Simulation summary

| Formula | Space group | Case | Theory | Remark | Result |
|---|---|---|---|---|---|
| low quartz (SiO2) | - | vanadium incorporated on the Si sublattice, charge -1, spin 1, about C2 symmetry, nucleus: O with 2 Si at 1.61 to 1.63 Å, 4.04 Å from the atom with the most spin, mean of 2 alike | r2SCAN on HSE06 geometries | in a test radical the isotropic part was over 25% off the all-electron value | isotropic hyperfine interaction with the oxygen-17 nucleus -0.50 MHz; uniaxial hyperfine constant b of the oxygen-17 nucleus (A∥ = a + 2b) -0.21 MHz |
| polar orthorhombic (Pca21) ZrO2 with Y on 6.25% of the cation sites and compensating vacancies on 1.56% of the O sites | - | (001) film at +2% biaxial strain, one quasi-random Zr30Y2O63 cell | r2SCAN+rVV10 | - | cell volume divided by the number of cation sites 35.22 Å³; mean polar shift of the anions from ideal fluorite positions 0.247 angstrom; average in-plane normal stress, (σ1 + σ2)/2, tension positive 7.7 GPa |
| gas-phase dissociative ionization e⁻ + Mo(CO)3(PMe3) → Mo(CO)2(PMe3) + CO⁺ + 2 e⁻ | - | - | r2SCAN-D4//ωB97X-D3(BJ) | not checked against measurements | minimum energy thermochemically required for the reaction at 0 K 15.93 eV |
| MgAl2O4 spinel | Fd-3m | B on O's site | G0W0 from r2SCAN + r2SCAN relaxation energies | an unsure finite-size correction; the host's gap may be too narrow; not converged with the cell's size; not checked against measurements | (5+/3+) transition level above the valence band 3.17 eV; (3+/2+) triple donor level above the valence band 4.64 eV |
| reaction Ru(Me-amd)2(CO)* → Ru(Me-amd)(CO)* + Me-amd* on Ru(10-15) | - | Me-amd: N,N'-dimethylacetamidinate | harmonic transition-state theory on r2SCAN+rVV10//rev-vdW-DF2 | the same calculation in rev-vdW-DF2 missed its lab check on barriers; the barrier may be too low, as DFT didn't follow the whole path | log10 of the rate constant of the forward reaction in s⁻¹ at 200 °C 12.4; log10 of the rate constant of the forward reaction in s⁻¹ at 300 °C 12.5; log10 of the rate constant of the forward reaction in s⁻¹ at 400 °C 12.5; log10 of the site-normalized backward rate constant in s⁻¹ at unit coverages, 300 °C 4.7 |
| Al,V-codoped polar orthorhombic HfO2 (Pca2₁) with 6.25% Al and 6.25% V on the cation sites | - | stress-free, one Hf28Al2V2O64 SQS, monodomain, 1 = long axis, 3 = polarization direction with fluorite as the nonpolar reference | PBEsol | not checked against measurements | C11 257 GPa; C22 365 GPa; C33 358 GPa; C23 124 GPa; C13 70 GPa; C12 110 GPa |
| an adlayer of CH3 on Co/Si-terminated CoSi2(110) | - | 1.21 nm² cell | RPBE//rev-vdW-DF2 | not checked against measurements | E_ads per adsorbate at 11.5 nm⁻² (average, negative = bound) -0.98 eV |
| Si(100)-(2×1):H with one H per dimer atom | - | SiH3(NSi2H6) adsorbed, surface cell area 1.18 nm² | transition-state theory on HSE06-D3(BJ)//r2SCAN+rVV10 | not checked against measurements | log10 of the rate constant for non-dissociative desorption in s⁻¹ at 150 °C 10.6; log10 of the rate constant for non-dissociative desorption in s⁻¹ at 250 °C 11.9; log10 of the rate constant for non-dissociative desorption in s⁻¹ at 350 °C 12.7 |
| Ge1 Lu1 Pt1 | Pnma, No. 62 | DFT-r2SCAN optimised structure, b0 < a0 < c0 | LAK | - | G/A (ballistic) across (001) 0.320 ×10¹⁵ S/m²; G/A (ballistic) across (100) 0.387 ×10¹⁵ S/m²; G/A (ballistic) across (010) 0.559 ×10¹⁵ S/m²; G/A (ballistic) across (110) 0.508 ×10¹⁵ S/m²; G/A (ballistic) across (101) 0.363 ×10¹⁵ S/m²; G/A (ballistic) across (011) 0.514 ×10¹⁵ S/m² |
| oxidation of the Si–Si bond in the silicon cluster model Si(SiH3)F2-SiH3 by HO2⁻ in aqueous solution | - | 3 more waters included explicitly, 1 mol dm⁻³ etchant, oxidation proceeds stepwise | LC-ωPBE-D3(BJ)/SMD//B3LYP-D4 | this method missed its lab check | ΔGRC relative to isolated reactants (T = 25 °C) 22.0 kJ mol⁻¹; relative Gibbs energy of intermediate 1 (adduct, 25 °C, separated reactants = 0) 9.3 kJ mol⁻¹; Gibbs energy of the second transition state relative to the separated reactants (Si-O forms and Si-O breaks, 25 °C) 14.4 kJ/mol; Gibbs energy of the second intermediate relative to the separated reactants (with the bond whole, 25 °C) 13.8 kJ/mol; Gibbs energy of the third transition state relative to the separated reactants (Si-O forms and Si-O breaks, 25 °C) 23.5 kJ/mol; ΔG(separated reactants → adduct IM3) at 25 °C -40.8 kJ mol⁻¹ |
| 4H-SiC | P63mc | interstitial Ta, 4H polytype, charge -1, atom: C with 4 Si at 1.86 to 2.03 Å and 1 Ta at 2.37 Å, 2.4 Å from the defect | r2SCAN | - | ground-state Bader charge of C -2.58 e; Bader charge difference Δq of C (defective minus pristine crystal) 0.15 e |
| two-atom system of uncharged H and Ir in free space | - | lowest-energy electronic solution found, vs. two non-interacting atoms | scalar-relativistic LDA | not checked against measurements; lacks spin-orbit coupling, which matters here | pair interaction energy at an interatomic distance of 0.45 Å 179.2 eV; pair interaction energy at an interatomic distance of 0.5 Å 130.3 eV; pair interaction energy at an interatomic distance of 0.6 Å 70.48 eV; pair interaction energy at an interatomic distance of 0.7 Å 38.59 eV; pair interaction energy at an interatomic distance of 0.8 Å 20.68 eV; pair interaction energy at an interatomic distance of 0.9 Å 10.21 eV |
| bare (0001) face of beta-Si3N4 | - | Si atom (bonded to 3 C and N) of intact adsorbed SiMe3(NMe2), adsorption density 0.67 nm⁻² | r2SCAN on r2SCAN+rVV10 geometries | the surface is metastable, as it has a lower form; at best metastable, as a reacted form is lower | Bader charge on Si in the ground state 2.80 e; net Bader charge of the core-ionized silicon atom, core-hole charge included 1.89 e; Bader electrons gained by the adsorbate upon core-hole creation (overestimates the charge transfer) 0.13 |
| Ni3 Sn1 | Pmmn, No. 59 | (101) top surface, current along [010], single crystal, fully diffuse surfaces, setting with a < b | r2SCAN + a Boltzmann size-effect model | not checked against measurements; its bulk resistivity comes from a calculation that missed its lab check | film resistivity ρ at t = 5 nm, T = 295 K 25.8 uOhm cm; film resistivity ρ at t = 10 nm, T = 295 K 17.8 uOhm cm; film resistivity ρ at t = 20 nm, T = 295 K 13.4 uOhm cm |
| wurtzite AlN co-doped with Ca (16.7% of cation sites) and V (8.33% of cation sites) | - | 0 GPa, one Al36Ca8V4N48 quasirandom supercell, spatially uniform +P to −P switching through P6_3/mmc | HSE06 on r2SCAN+rVV10 geometries | - | calculated VBM–CBM gap (at the transition state) 0.95 eV |
| Co on Au(100) in pseudomorphic registry | - | - | r2SCAN+rVV10 | this method missed its lab check on wetting; the reference is hcp Co, though this method puts fcc lower | wetting energy per atom for monolayer 1 (relative to unstrained bulk metal, negative if wetting is favorable) 0.93 eV; ΔE per atom for adding monolayer 2 from unstrained bulk metal -0.05 eV; ΔE per atom for adding monolayer 3 from unstrained bulk metal 0.19 eV; formation energy of the first monolayer per unit area, from the bulk metal and the bare substrate 1.77 J m⁻² |
| bare Ru(0001) versus amorphous HfO2 with 6.7 OH per nm² | - | initial uptake of bis(ethylcyclopentadienyl)ruthenium after the inhibitor 3-hexyne (100 Pa; a layer with a one-molecule gap in each cell wherever it stays), precursor at 10 Pa | transition-state theory on r2SCAN+rVV10 (no better than guessing on published processes) | this method missed its lab check on sticking probabilities; first steps on ideal surfaces, not a film's selectivity; one patch of a glass that a learned potential made; this approach missed its lab check on selectivity; uptake on Ru(0001) is rough | log10 of the relative uptake rate on Ru(0001) versus HfO2 at 250 °C 8.4; log10 of the relative uptake rate on Ru(0001) versus HfO2 at 350 °C 7.0 |
| Sc2O3 with an amorphous structure | - | reaction Sc-O + H2O → Sc-OH + H-O of one molecule with one Sc-O bond, at one representative 2.31 Å Sc–O bond, attacked Sc coordinated by 7 O, leaving O by 4 Sc at 90°, 100° and 132° to that bond | PBE0-D3(BJ) on r2SCAN+rVV10 geometries | barely checked against measurements; a learned potential made the glass; other bonds change too; probably about 0.2 eV too low, to judge by coupled cluster on molecules; the search is unsure in glasses with a metal; includes the molecule's move from another atom, where it may react more easily; a higher saddle may lie on the way | barrier height from the molecule's lowest-energy configuration adjacent to the bond 0.82 eV |
| the reactant complex of the gas-phase protolysis WH2Cp2 + HI → WH2CpI + CpH | - | singlet | ωB97X-D3(BJ) | - | W–C distance (bond broken in the reaction) 2.23 angstrom; MBO of the W–C bond that breaks in the reaction 2.49; H–I distance (bond broken in the reaction) 1.66 angstrom; MBO of the H–I bond that breaks in the reaction 0.81; W-I bond distance (bond that forms during the reaction) 4.22 angstrom; Mayer bond order of the W–I bond formed in the reaction 0.07 |
| gas-phase EI fragmentation pathway CdI2 + e⁻ → CdI + I⁺ + 2e⁻ | - | - | CCSD(T)//ωB97X-D3(BJ) | not checked against measurements | minimum energy thermochemically required for the reaction at 0 K 13.09 eV |
| half-monolayer (2×1) phase of O in triply coordinated sites on Mo(110) | - | F atom (in F5W; bonded to W; one of 3 alike) of the adsorbed product of the step WF6 → WF5* + F*, adsorption density 0.89 nm⁻² | PBEsol ΔSCF on r2SCAN+rVV10 geometries | not checked against measurements; the product may have lower forms | ΔEB(F 1s) relative to W-bonded F in WF6 gas with the surface's pre-adsorption work function added -3.97 eV |
| near-interface Si dangling bond with three O neighbours in SiO2/Si(001) (model 3) | - | 3.6 Å into the amorphous SiO2 from interface 2, total charge 0, reaction: Si-H + HF → Si-F + H2 | r2SCAN | one path at one site in one model; more than one step, with one saddle converged; only H's modes are counted; not checked against measurements | forward-barrier shift from zero-point motion with hydrogen -0.140 eV; ZPE correction to the forward barrier (D) -0.099 eV; zero-point vibrational energy correction to the reverse activation barrier, ordinary hydrogen (¹H) 0.047 eV; ΔZPE of the reverse barrier with deuterium 0.033 eV; zero-point vibrational energy (ZPVE) correction to the energy of reaction, with H -0.187 eV; zero-point energy correction to the reaction energy, with deuterium -0.132 eV |
| non-crystalline In–Ga–Zn oxide with [In]:[Ga]:[Zn] = 1:1:2 | - | O atom (bonded to 1 In, 1 Ga and 1 Zn; 3.26 Å from the defect) at an O vacancy holding one H (charge +1; as H on metal; the missing O was bonded to 2 Ga and 1 Zn; nearest metals Ga at 1.8 Å, Ga at 2.1 Å, Ga at 3.2 Å, Zn at 3.4 Å and Zn at 3.4 Å) | LAK on r2SCAN geometries | such values missed their lab check; a learned potential made the glass; includes a lasting rearrangement of the glass | ¹⁷O NMR quadrupolar coupling parameter C_Q 4.72 MHz |
| amorphous Ga-Zn-O with Ga:Zn = 2:1 | - | Zn atom (with a share of the trapped electrons; neighbours O at 1.93, 2.02 and 2.13 Å; nearest metal Ga at 2.35 Å; 3.72 Å from the defect) at interstitial H (charge -1; as a hydroxyl; nearest metals Ga at 2.4 Å, Zn at 2.4 Å, Ga at 2.7 Å, Ga at 2.9 Å and Ga at 2.9 Å) | LAK ΔSCF on r2SCAN geometries | not checked against measurements; a learned potential made the glass; metals trap two of the electrons, and in HSE06 such forms are almost never as stable as charge +1; includes a lasting rearrangement of the glass; without the cell's charged background, about 0.2 eV higher per unit of positive charge | Zn 2p chemical shift in binding energy, referenced to the average of all Zn sites in the defect-free film -0.18 eV |